crystal & system & functional & remark & result \\
\hline
amorphous In-Ga-Zn oxide (In:Ga:Zn = 3:2:1) & Zn atom (bonded to 4 O at 1.96 to 2.05 Å), defect-free, quenched sample 6 & LAK on r²SCAN geometries & such values missed their lab check; a learned potential made the glass & ⁶⁷Zn quadrupole coupling constant (C_Q) 14.6 MHz \\
amorphous Ga-Zn oxide (Ga:Zn = 1:2) & Zn atom (bonded to 4 O; 3.90 Å from the defect) at an O vacancy holding one H (charge +1; as H on metal; the missing O was bonded to 1 Ga and 3 Zn; nearest metals Ga at 1.9 Å, Zn at 2.0 Å, Zn at 2.5 Å, Zn at 2.6 Å and Zn at 3.5 Å) & LAK on r²SCAN geometries & such values missed their lab check; a learned potential made the glass & ⁶⁷Zn quadrupole coupling constant (C_Q) 23.4 MHz \\
amorphous Ga-Zn oxide (Ga:Zn = 1:1) & Zn atom (bonded to 4 O at 1.92 to 2.14 Å), defect-free, quenched sample 4 & r²SCAN with semicore states & such values missed their lab check; a learned potential made the glass & ⁶⁷Zn quadrupole coupling constant (C_Q) 32.5 MHz \\
a-InZnO (In:Zn = 1:3) & Zn atom (bonded to 5 O; 2.50 Å from the defect) at interstitial H (charge +1; as a hydroxyl; nearest metals Zn at 2.2 Å, Zn at 2.3 Å, Zn at 2.5 Å, Zn at 2.7 Å and Zn at 2.7 Å) & r2SCAN & such values missed their lab check; a learned potential made the glass & ⁶⁷Zn quadrupole coupling constant (C_Q) 21.4 MHz; η_Q 0.27 \\
a-GaZnO (Ga:Zn = 1:5) & Zn atom (neighbours O at 1.86 and 1.92 Å; H at 1.67 and 2.10 Å; nearest metal Zn at 2.82 Å; 1.59 Å from the defect) at an O vacancy holding two H (charge 0; as two H on metals; the missing O was bonded to 1 Ga and 3 Zn; nearest metals Zn at 1.6 Å, Ga at 2.0 Å, Zn at 2.2 Å, Zn at 2.3 Å and Ga at 3.3 Å) & LAK on r²SCAN geometries & such values missed their lab check; a learned potential made the glass & ⁶⁷Zn quadrupole coupling constant (C_Q) 45.8 MHz; η_Q 0.51 \\
a-GaZnO (Ga:Zn = 2:1) & Zn atom (bonded to 4 O; 3.99 Å from the defect) at interstitial H (charge +1; as a hydroxyl; nearest metals Ga at 2.3 Å, Zn at 2.4 Å, Ga at 2.5 Å, Ga at 2.5 Å and Zn at 2.6 Å) & r2SCAN & such values missed their lab check; a learned potential made the glass & ⁶⁷Zn quadrupole coupling constant (C_Q) -24.6 MHz; η_Q 0.89 \\
a-In–Ga–Zn–O with cation ratio In:Ga:Zn = 2:1:2 & Zn atom (bonded to 5 O at 1.97 to 2.46 Å), defect-free, quenched sample 7 & LAK on r²SCAN geometries & such values missed their lab check; a learned potential made the glass & ⁶⁷Zn quadrupole coupling constant (C_Q) -19.6 MHz \\
amorphous In-Ga-Zn oxide (In:Ga:Zn = 2:1:3) & Zn atom (bonded to 4 O; 2.69 Å from the defect) at an O vacancy holding one H (charge -1; as H on metal; the missing O was bonded to 1 In, 1 Ga and 1 Zn; nearest metals Zn at 1.7 Å, Ga at 1.7 Å, In at 2.3 Å, In at 2.8 Å and Zn at 3.2 Å) & r2SCAN & such values missed their lab check; a learned potential made the glass; it may ionize in a larger cell; metals trap two of the electrons, and in HSE06 such forms are almost never as stable as charge +1 & ⁶⁷Zn quadrupole coupling constant (C_Q) 23.9 MHz; η_Q 0.60 \\
a-In–Ga–Zn–O with cation ratio In:Ga:Zn = 1:2:1 & Zn atom (bonded to 5 O; 2.80 Å from the defect) at interstitial H (charge +1; as a hydroxyl; nearest metals Ga at 2.4 Å, Ga at 2.8 Å, Ga at 2.8 Å, Zn at 2.8 Å and Ga at 2.9 Å) & r2SCAN & such values missed their lab check; a learned potential made the glass; includes a lasting rearrangement of the glass; the sign means little, as η is near 1 & ⁶⁷Zn quadrupole coupling constant (C_Q) 7.3 MHz; η_Q 0.92 \\
amorphous In-Zn oxide (In:Zn = 1:5) & Zn atom (with a share of the trapped electrons; neighbours O at 1.93 and 1.96 Å; nearest metal Zn at 2.51 Å; 1.59 Å from the defect) at an O vacancy with one H 2.7 Å away (charge -1; as H on metal; the missing O was bonded to 4 Zn; the metals nearest to the vacant site are Zn at 1.6 Å, Zn at 1.7 Å, Zn at 1.7 Å, Zn at 2.8 Å and Zn at 3.1 Å) & LAK on r²SCAN geometries & such values missed their lab check; a learned potential made the glass; metals trap two of the electrons, and in HSE06 such forms are almost never as stable as charge +1 & ⁶⁷Zn quadrupole coupling constant (C_Q) 45.5 MHz; η_Q 0.15 \\
amorphous In-Ga-Zn oxide (In:Ga:Zn = 1:3:2) & Zn atom (neighbours O at 2.02, 2.03, 2.03 and 2.17 Å; H at 1.83 Å; nearest metal Zn at 2.96 Å; 1.83 Å from the defect) at interstitial H (charge -1; as H on metal; nearest metals Zn at 1.8 Å, In at 2.0 Å, Zn at 2.6 Å, Ga at 2.8 Å and Ga at 2.9 Å) & r2SCAN & such values missed their lab check; a learned potential made the glass; usually not the lowest form at this charge & ⁶⁷Zn quadrupole coupling constant (C_Q) -7.6 MHz; η_Q 0.30 \\
amorphous In-Ga-Zn oxide (In:Ga:Zn = 5:1:3) & Zn atom (bonded to 5 O; 2.69 Å from the defect) at interstitial H (charge -1; as H on metal; nearest metals In at 1.8 Å, In at 2.0 Å, Zn at 2.5 Å, Zn at 2.7 Å and In at 2.9 Å) & HSE06 on r²SCAN geometries & such values missed their lab check; a learned potential made the glass; usually not the lowest form at this charge & ⁶⁷Zn quadrupole coupling constant (C_Q) -14.5 MHz \\
a-InZnO (In:Zn = 2:1) & Zn atom (bonded to 4 O; to 5 O without the defect; 3.06 Å from the defect) at two interstitial H from a split H2 (charge 0; as one H on metal and a hydroxyl; the metals nearest to either H are Zn at 1.7 Å, In at 2.1 Å, In at 2.6 Å, In at 2.8 Å and In at 2.9 Å) & r2SCAN & such values missed their lab check; a learned potential made the glass & ⁶⁷Zn quadrupole coupling constant (C_Q) 26.3 MHz; η_Q 0.53 \\
amorphous In-Ga-Zn oxide (In:Ga:Zn = 1:4:1) & Zn atom (bonded to 5 O; to 4 O without the defect; 3.37 Å from the defect) at an O vacancy (charge +2; the missing O was bonded to 1 In, 1 Ga and 1 Zn; nearest metals Ga at 2.0 Å, Zn at 2.3 Å, In at 2.8 Å, Ga at 3.1 Å and Zn at 3.1 Å) & LAK on r²SCAN geometries & such values missed their lab check; a learned potential made the glass; includes a lasting rearrangement of the glass & ⁶⁷Zn quadrupole coupling constant (C_Q) -13.0 MHz \\
a-In–Ga–Zn–O with cation ratio In:Ga:Zn = 3:1:2 & Zn atom (bonded to 4 O; 2.73 Å from the defect) at an O vacancy with one H 2.8 Å away (charge -1; as H on metal; the missing O was bonded to 1 In, 1 Ga and 2 Zn; the metals nearest to the vacant site are Ga at 1.5 Å, In at 1.8 Å, Zn at 2.7 Å, Zn at 2.9 Å and Zn at 3.0 Å) & HSE06 on r²SCAN geometries & such values missed their lab check; a learned potential made the glass; it may ionize in a larger cell; metals trap two of the electrons, and in HSE06 such forms are almost never as stable as charge +1 & ⁶⁷Zn quadrupole coupling constant (C_Q) 46.5 MHz \\
amorphous In-Ga-Zn oxide (In:Ga:Zn = 1:1:4) & Zn atom (bonded to 4 O; 3.67 Å from the defect) at an O vacancy (charge 0; the missing O was bonded to 1 In and 3 Zn; nearest metals Zn at 1.5 Å, Zn at 1.6 Å, Zn at 1.6 Å, In at 2.4 Å and Zn at 3.6 Å) & LAK on r²SCAN geometries & such values missed their lab check; a learned potential made the glass & ⁶⁷Zn quadrupole coupling constant (C_Q) 15.1 MHz \\
a-InZnO (In:Zn = 1:2) & Zn atom (bonded to 4 O at 1.90 to 2.07 Å), defect-free, quenched sample 5 & LAK on r²SCAN geometries & such values missed their lab check; a learned potential made the glass & ⁶⁷Zn quadrupole coupling constant (C_Q) 22.8 MHz \\
amorphous In-Ga-Zn oxide (In:Ga:Zn = 3:1:1) & Zn atom (neighbours O at 1.95, 2.08, 2.10 and 2.17 Å; H at 1.70 Å; nearest metal Ga at 2.82 Å; 1.7 Å from the defect) at an O vacancy with one H 2.9 Å away (charge -1; as H on metal; the missing O was bonded to 2 In, 1 Ga and 1 Zn; the metals nearest to the vacant site are In at 1.4 Å, Ga at 1.7 Å, In at 2.5 Å, Zn at 2.5 Å and In at 3.6 Å) & HSE06 on r²SCAN geometries & such values missed their lab check; a learned potential made the glass; metals trap two of the electrons, and in HSE06 such forms are almost never as stable as charge +1 & ⁶⁷Zn quadrupole coupling constant (C_Q) 27.7 MHz; η_Q 0.34 \\
amorphous InGaZnO4 generated with a cooling rate of 3 K/ps & Zn atom (bonded to 4 O; 2.48 Å from the defect) at interstitial H (charge -1; as a hydroxyl; nearest metals Ga at 2.3 Å, Zn at 2.4 Å, Zn at 2.5 Å, Zn at 2.6 Å and In at 2.6 Å) & r2SCAN & such values missed their lab check; a learned potential made the glass; it may ionize in a larger cell; metals trap two of the electrons, and in HSE06 such forms are almost never as stable as charge +1 & ⁶⁷Zn quadrupole coupling constant (C_Q) -26.3 MHz; η_Q 0.29 \\
a-In–Ga–Zn–O with cation ratio In:Ga:Zn = 2:3:1 & Zn atom (bonded to 5 O; 2.48 Å from the defect) at interstitial H (charge -1; as a hydroxyl; nearest metals Ga at 2.3 Å, Zn at 2.5 Å, In at 2.6 Å, Ga at 3.1 Å and In at 3.1 Å) & LAK on r²SCAN geometries & such values missed their lab check; a learned potential made the glass; metals trap two of the electrons, and in HSE06 such forms are almost never as stable as charge +1; includes a lasting rearrangement of the glass & ⁶⁷Zn quadrupole coupling constant (C_Q) 31.1 MHz \\
amorphous In-Ga-Zn oxide (In:Ga:Zn = 1:3:6) & Zn atom (bonded to 5 O; 3.50 Å from the defect) at interstitial H (charge -1; as a hydroxyl; nearest metals Zn at 2.3 Å, Zn at 2.3 Å, Zn at 2.6 Å, Zn at 2.7 Å and In at 2.8 Å) & r2SCAN & such values missed their lab check; a learned potential made the glass; metals trap two of the electrons, and in HSE06 such forms are almost never as stable as charge +1; the sign means little, as η is near 1 & ⁶⁷Zn quadrupole coupling constant (C_Q) 5.1 MHz; η_Q 0.99 \\
a-InZnO (In:Zn = 5:1) & Zn atom (bonded to 4 O at 1.91 to 2.05 Å), defect-free, quenched sample 6 & LAK on r²SCAN geometries & such values missed their lab check; a learned potential made the glass & ⁶⁷Zn quadrupole coupling constant (C_Q) 24.2 MHz \\